Simulation summary

| crystal | symmetry | method | mean atomic volume [Å³/atom] |
|---|---|---|---|
| KRbNaInF6 | F-43m | PET-MAD-S 1.6 (machine-learned potential) | 15.9 |